| Formula | Case | Method | Remark | Result |
|---|---|---|---|---|
| a-GaZnO (Ga:Zn = 2:1) | O atom (bonded to 3 Ga and 1 Zn; to 2 Ga and 1 Zn without the defect; 3.51 Å from the defect) at an O vacancy (charge +2; the missing O was bonded to 2 Ga and 1 Zn; nearest metals Zn at 2.2 Å, Ga at 2.9 Å, Ga at 3.4 Å, Ga at 3.4 Å and Zn at 3.4 Å) | HSE06 on r2SCAN geometries | such values missed their lab check; a learned potential made the glass; includes a lasting rearrangement of the glass | quadrupole coupling C_Q of ¹⁷O 2.42 MHz |
| a-GaZnO (Ga:Zn = 1:1) | O atom (bonded to 2 Ga and 1 Zn; 3.28 Å from the defect) at an O vacancy with one H 2.2 Å away (charge -1; as H on metal; the missing O was bonded to 2 Ga and 2 Zn; the metals nearest to the vacant site are Ga at 1.4 Å, Ga at 1.6 Å, Zn at 2.1 Å, Zn at 2.6 Å and Zn at 2.7 Å) | HSE06 on r2SCAN geometries | such values missed their lab check; a learned potential made the glass; metals trap two of the electrons | quadrupole coupling C_Q of ¹⁷O 5.19 MHz |
| a-InGaO (In:Ga = 1:2) | O atom (bonded to 1 In and 3 Ga; to 3 Ga without the defect; 3.61 Å from the defect) at an O vacancy holding two H (charge +2; as one H on metal and a hydroxyl; the missing O was bonded to 2 In and 1 Ga; nearest metals Ga at 1.9 Å, In at 2.3 Å, In at 2.4 Å, In at 3.4 Å and Ga at 3.5 Å) | LAK on r2SCAN geometries | such values missed their lab check; a learned potential made the glass; includes a lasting rearrangement of the glass | quadrupole coupling C_Q of ¹⁷O -5.23 MHz |
| a-InGaO (In:Ga = 1:5) | O atom (bonded to 2 In and 1 Ga at 1.93 to 2.13 Å), defect-free quenched configuration #7 | LAK on r2SCAN geometries | such values missed their lab check; a learned potential made the glass; the sign means little, as η is near 1 | quadrupole coupling C_Q of ¹⁷O -4.85 MHz |
| amorphous indium gallium zinc oxide with an atomic ratio of In:Ga:Zn = 3:2:1 | O atom (bonded to 1 Ga and 3 Zn; 3.01 Å from the defect) at an O vacancy with one H 2.4 Å away (charge -1; as H on metal; the missing O was bonded to 1 In, 1 Ga and 2 Zn; the metals nearest to the vacant site are In at 1.7 Å, In at 1.9 Å, Ga at 2.5 Å, In at 2.5 Å and In at 3.4 Å) | HSE06 on r2SCAN geometries | such values missed their lab check; a learned potential made the glass; it may ionize in a larger cell; metals trap two of the electrons, and in HSE06 such forms are almost never as stable as charge +1 | quadrupole coupling C_Q of ¹⁷O -2.66 MHz |
| amorphous In-Ga-Zn oxide (In:Ga:Zn = 1:4:1) | O atom (bonded to 1 In and 2 Ga; 3.79 Å from the defect) at an O vacancy holding one H (charge -1; as H on metal; the missing O was bonded to 1 In and 3 Ga; nearest metals Ga at 1.8 Å, Ga at 2.0 Å, In at 2.5 Å, Ga at 2.5 Å and Ga at 3.1 Å) | r²SCAN | such values missed their lab check; a learned potential made the glass; metals trap two of the electrons, and in HSE06 such forms are almost never as stable as charge +1 | quadrupole coupling C_Q of ¹⁷O 3.96 MHz; field-gradient asymmetry η 0.68 |
| a-InZnO (In:Zn = 2:1) | O atom (bonded to 2 In and 2 Zn; to 1 In and 2 Zn without the defect; 3.02 Å from the defect) at interstitial H (charge -1; as a hydroxyl; nearest metals In at 2.2 Å, In at 2.5 Å, Zn at 2.5 Å, In at 2.9 Å and Zn at 3.2 Å) | HSE06 on r2SCAN geometries | such values missed their lab check; a learned potential made the glass; it may ionize in a larger cell; metals trap two of the electrons, and in HSE06 such forms are almost never as stable as charge +1 | quadrupole coupling C_Q of ¹⁷O -3.28 MHz |
| amorphous In-Ga-Zn oxide (In:Ga:Zn = 2:3:1) | O atom (bonded to 1 In and 2 Ga; 3.66 Å from the defect) at interstitial H (charge +1; as a hydroxyl; nearest metals Zn at 2.3 Å, Ga at 2.6 Å, In at 2.6 Å, In at 2.7 Å and Ga at 2.9 Å) | r²SCAN | such values missed their lab check; a learned potential made the glass | quadrupole coupling C_Q of ¹⁷O 4.68 MHz; field-gradient asymmetry η 0.39 |